First-principles data

| formula | symmetry | case | method | remark | result |
|---|---|---|---|---|---|
| TiPt4Se8Te2 | P3m1 | - | r2SCAN+D3(BJ) | - | density of states N(E) averaged over approximately E_F ± 0.4 eV 0.344 states/eV per atom; DOS spin polarization near E_F 13.79 %; maximum spin magnetic moment on a single atom 0.174 μB |
| HfTi2Al4 | I4/mmm | (1 0 1) surface, 12.4 Å film | LDA | - | work function 4.59 eV |
| V6Mo2Mn | C2/m | - | WC | - | density of states N(E) averaged over approximately E_F ± 0.2 eV 0.992 states/eV per atom |
| Ta5Mo2 | I4/mmm | (100) surface, 6.4 Å film | r2SCAN+SOC | doubtful: it includes the strain energy of another functional's geometry | specific surface energy 3.23 J/m2 |
| HfZr2 | P-62m | Ta_{Zr} defect (next to 6 Hf and 6 Zr), 25% Ta | PBEsol | - | density of states N(E) averaged over approximately E_F ± 0.4 eV 1.202 states/eV per atom |
| La2Pd3CuAl4 | P-4m2 | - | HSE06 | - | density of states N(E) averaged over approximately E_F ± 0.4 eV 0.592 states/eV per atom |
| orthorhombic MnCoGe | - | (0 0 1) surface, 7.0 Å film | r2SCAN | doubtful | specific surface energy 2.06 J/m2 |
| Zr4NbPd3 | - | (110) film, about 7 Å thick, with Ag for the outermost Pd | PBEsol | - | density of states N(E) averaged over approximately E_F ± 0.2 eV 1.258 states/eV per atom |
| ZrRuSb | F-43m | Si substituting for Sb, 1 in 8 | SG4 | - | density of states N(E) averaged over approximately E_F ± 0.4 eV 1.117 states/eV per atom |
| SrPtAs | I41md | (110) surface, 13.6 Å film | LDA | - | density of states N(E) averaged over approximately E_F ± 0.2 eV 0.488 states/eV per atom |
| Sc4InSnC2 | P-6m2 | (11-20) surface, 5.0 Å film | AM05 | doubtful | density of states N(E) averaged over approximately E_F ± 0.2 eV 0.380 states/eV per atom |
| MgScNi | Cmcm | - | PBEsol | - | wavenumber of the lowest-lying optical phonon at the Brillouin zone centre (negative if imaginary) 109.5 cm-1 |
| Sr3VSi2O8 | P-3m1 | As substituting for Si, 1 in 6 | r2SCAN+D3(BJ)-ATM | - | total magnetization of the cell 8 μB; maximum spin magnetic moment on a single atom 2.132 μB |
| CoNiTe4 | C2/m | (0 1 0) surface, 7.7 Å film | rMS-RPBEl | doubtful: it includes the strain energy of another functional's geometry | specific surface energy 0.68 J/m2 |
| LaIrZn | Pnma | (0 1 0) surface, 8.3 Å film | r2SCAN+SOC | - | density of states N(E) averaged over approximately E_F ± 0.2 eV 0.408 states/eV per atom |
| Mg3Cd3Se4Te2 | P3m1 | Sb substituting for Te (next to 4 Cd), 1 in 8 | r2SCAN+D3(BJ) | - | substitution energy E_sub 1.58 eV |
| In2AlAs3 | Cmc21 | - | PBEsol | - | E_f -0.26 eV atom⁻¹ |
| LaIn6 | P4/nbm | - | PBEsol | - | wavenumber of the lowest-lying optical phonon at the Brillouin zone centre (negative if imaginary) 20.92 cm-1 |
| NiV2O6 | C2/c | (001) surface, 10.6 Å film | r2SCAN+rVV10 | - | total magnetic moment per atom 0.22 μ_B/atom |
| CoSb2-type iridium pernitride | - | Nb_{Ir} defect, 12.5% Nb | evGW@r2SCAN | - | calculated widest DOS gap near the Fermi level E_F 0.718 eV; calculated E_gap (HOMO-LUMO) 0.718 eV |
| SnSe5 | C2/m | sheet, 1 layer | r2SCAN+D3(BJ) | - | E_f -0.03 eV atom⁻¹ |
| ordered W0.5Mo0.5 | - | (111) film, about 7 Å thick, with Ru for the outermost W | PBEsol | - | work function 4.55 eV |
| Ta2W2S3Se5 | P3m1 | neutral V_{W} defect (site 2 of 2), 48-atom cell | optB88-vdW | - | density of states N(E) averaged over approximately E_F ± 0.4 eV 0.502 states/eV per atom |
| SrAs2SeS3 | P1 | - | r2SCAN | - | Debye temperature from elastic constants 170.0 K |